Simulation summary

Calculations on orthorhombic Y3InSe6 [Cmc21, no. 36] with r²SCAN+rVV10 yield a volume of 26.6 Å³/atom. Calculations on orthorhombic K2BaGa4Si8Te24 [P222, no. 16] with r²SCAN+rVV10 yield a volume of 35.4 Å³/atom.